When a GaPO₄(0001)/Si(111) stack is calculated with r²SCAN+rVV10, the ideal work of separation (W_sep) is 2.22 J m-2, the smallest cross-interface atomic separation is 1.69 angstrom and the interface dipole is 0.173 eV.

We ran r²SCAN+rVV10 on a TiO(20-1)/bcc W(100) stack, lattice match 2 and found that its ideal work of separation (W_sep) is 3.32 J m-2, its smallest cross-interface atomic separation is 2.20 angstrom and its ΔΦ (TiO relative to W) is -1.69 eV.

When a BaTe₂(112)/InSe(0001) (P6₃/mmc) stack is calculated with r²SCAN+rVV10, the ideal work of separation (W_sep) is 0.313 J m-2, the smallest cross-interface atomic separation is 3.19 angstrom and the interface dipole is -0.332 eV.

When a Pt₅Se₄(001)/Pd(110) stack is calculated with r²SCAN+rVV10, the ideal work of separation (W_sep) is 2.49 J m-2, the smallest cross-interface atomic separation is 2.55 angstrom and the ΔΦ (Pt₅Se₄ relative to Pd) is 0.564 eV.

We ran r²SCAN+rVV10 on a VRh₃(100)/TiSi(001) stack and found that its ideal work of separation (W_sep) is 4.46 J m-2, its smallest cross-interface atomic separation is 2.37 angstrom and its ΔΦ (VRh₃ relative to TiSi) is 1.03 eV.

When a Nb(100)/CaGeN₂(110) stack is calculated with r²SCAN+rVV10 (remark: this method failed a lab check: work of separation), the ideal work of separation (W_sep) is 2.81 J m-2.

When a SrTl(111)/ScAl₃C₃(0001) stack is calculated with r²SCAN+rVV10 (remark: this method failed a lab check: work of separation), the ideal work of separation (W_sep) is 1.83 J m-2.

When an YGe₃(010)/cubic CdS(110) stack is calculated with r²SCAN+rVV10 (remark: this method failed a lab check: work of separation), the ideal work of separation (W_sep) is 1.46 J m-2.

When an AlF₃(01-12)/Lu₂Ti₂O₇(100) stack is calculated with r²SCAN+rVV10, the ideal work of separation (W_sep) is 1.49 J m-2, the smallest cross-interface atomic separation is 1.76 angstrom and the interface dipole is 1.57 eV.

We ran r²SCAN+rVV10 on Fm-3m Rh(100) on Fm-3m LaSe(100) and found that its ideal work of separation (W_sep) is 3.01 J m-2, its smallest cross-interface atomic separation is 2.56 angstrom and its ΔΦ (Rh relative to LaSe) is 2.92 eV.

When an Al(111)/Bi₂Ti₄O₁₁(201) stack is calculated with r²SCAN+rVV10 (remark: this method failed a lab check: work of separation), the ideal work of separation (W_sep) is 1.21 J m-2.

We ran r²SCAN+rVV10 on a MoSe₂(0001)/SiO₂(100) (P4₃2₁2) stack and found that its ideal work of separation (W_sep) is 0.478 J m-2, its smallest cross-interface atomic separation is 2.40 angstrom and its interface dipole is -1.72 eV.

We ran r²SCAN+rVV10 on Re(0001) deposited on TaN-terminated Ta₂N(−12−11) and found that its separation work is 4.65 J m-2, its effective work of adhesion min(W_sep, 2γ_metal) is 4.65 J m-2, its contact angle θ is 63.3 deg and its equilibrium interfacial distance d0 is 2.23 angstrom.

We ran r²SCAN+rVV10 on Fm-3m Al(100) on Pm-3m ZrRh3(100), fit 2 and found that its ideal work of separation (W_sep) is 6.19 J m-2, its smallest cross-interface atomic separation is 2.50 angstrom and its ΔΦ (Al relative to ZrRh₃) is -0.557 eV.

When P-3m1 Ti2O(10-10) on P4/nmm PbBrF(001) is calculated with r²SCAN+rVV10 (remark: this method failed a lab check: work of separation), the ideal work of separation (W_sep) is 1.65 J m-2.

We ran r²SCAN+rVV10 on V(110) deposited on Nb₂C(0001) and found that its separation work is 5.13 J m-2, its effective work of adhesion min(W_sep, 2γ_metal) is 5.13 J m-2, its contact angle θ is 40.9 deg and its equilibrium interfacial distance d0 is 2.39 angstrom.